First-principles data

According to TPSSh, Y3ScO6 (R-3) (+3% uniaxial strain parallel to [0001]) has a calculated energy band gap of 5.51 eV.
At the DFT (LDA) level, Zr2N2O (I4/mmm) ((100) in-plane biaxial strain of +2%) shows a calculated energy band gap of 1.66 eV.
At the PBEsol+D3 level, MgLi2SiS4 (I-42m) shows a calculated energy band gap of 3.15 eV.
At the HSE06+D3(BJ) level, C56H62Sn2 (P-1) shows a calculated energy band gap of 1.84 eV.
According to DFT (PBEsol), Mn3Pb (Pm-3m) (remark: not the ground state) has a calculated energy band gap of 0.00 eV.
At the HSE03 level, BiSbTe (P4/nmm) shows a calculated energy band gap of 0.00 eV.
At the DFT (r2SCAN) level, ordered Hf0.25Zr0.75Zn2 (P3m1) shows a calculated energy band gap of 0.00 eV.
At the hybrid DFT (HSE06) level, orthorhombic-I ZrO2 (Pbca) (+1.6% biaxial strain in the (001) plane, other dimensions held) shows a calculated energy band gap of 5.22 eV. As measured, unstrained ZrO2 (phase not stated) has a band gap of 5.8 eV (indirect).
At the TASK level, TiSn2S3Se3 (R3) shows a calculated energy band gap of 0.55 eV.
According to MS1, Mg2Zn2S3Se (R3m) has a calculated energy band gap of 2.35 eV.
At the TPSSh level, InSH (Pm) (-1% uniaxial strain along [001]) shows a calculated energy band gap of 2.56 eV.
At the HSEsol level, Mn16GaGe (C2/m) shows a calculated energy band gap of 0.00 eV.
According to GW (G0W0@PBEsol), TiRh2Al (Fm-3m) has a calculated energy band gap of 0.00 eV.
According to HSE06+D3, C4H10N2O2 (Pnma) (+1.6% biaxial strain in the (100) plane) has a calculated energy band gap of 6.12 eV.
According to DSH, C14H8N2Se3 (Pca21) (at a pressure of 2 GPa) (remark: doubtful: differences from other cells or methods may come from unequal k-meshes, smearings or other settings) has a calculated energy band gap of 2.40 eV.
According to hybrid DFT (HSE06), TiNiCu4Al2 (Pmmm) (+2% (010) biaxial strain, out-of-plane dimension fixed) has a calculated energy band gap of 0.00 eV.